First-principles data

formula & theory & log₁₀ of the nucleation density in islands/cm² & share of the seed surface remaining bare after 1 ML of growth [%] \\
\hline
homoepitaxial Ag(100) film grown at 0.5 ML/s, 290 K and +2% strain & PBE barriers and bonds in kinetic Monte Carlo & 12.84 & 5.74 \\
Ag/Pd(100) (ε = +2%, T = 428 K, F = 100 ML/s) & PBE barriers and bonds in kinetic Monte Carlo & 12.77 & 4.44 \\
homoepitaxial Pd(100) film grown at 0.2 ML/s, 450 K and +2% strain & PBE barriers and bonds in kinetic Monte Carlo & 12.59 & 9.17 \\
Cu/Pd(100) (ε = −2%, T = 365 K, F = 0.5 ML/s) & PBE barriers and bonds in kinetic Monte Carlo & 12.92 & 1.07 \\
Au on Pd(100) (substrate temperature 400 K, deposition rate 0.1 ML/s) & PBE barriers and bonds in kinetic Monte Carlo & 12.03 & 0.936 \\
Pd on Rh(100) (substrate temperature 450 K, deposition rate 0.125 ML/s) & PBE barriers and bonds in kinetic Monte Carlo & 12.34 & 10.6 \\
Cu-on-Cu(100) growth (substrate temperature 355 K, deposition rate 0.3 ML/s) & PBE barriers and bonds in kinetic Monte Carlo & 12.68 & 8.87 \\